CO<sub>2</sub>B<sub>2</sub>F<sub>6</sub> in P-1; the Bethe-Salpeter equation for an X-ray absorption spectrum (on r²SCAN's bands); X-ray absorption cross section at the first maximum of the oxygen K edge from the Bethe–Salpeter equation: 5.96 Mb
KPOF5 in P-1; the Bethe-Salpeter equation for an X-ray absorption spectrum (on r²SCAN's bands); X-ray absorption cross section at the first maximum of the oxygen K edge from the Bethe–Salpeter equation: 5.69 Mb
RuBeNOF<sub>5</sub> in P-1; the Bethe-Salpeter equation for an X-ray absorption spectrum (on r²SCAN's bands); X-ray absorption cross section at the first maximum of the oxygen K edge from the Bethe–Salpeter equation: 6.86 Mb
BiNOF<sub>6</sub> in P-1; the Bethe-Salpeter equation for an X-ray absorption spectrum (on r²SCAN's bands); X-ray absorption cross section at the first maximum of the oxygen K edge from the Bethe–Salpeter equation: 9.80 Mb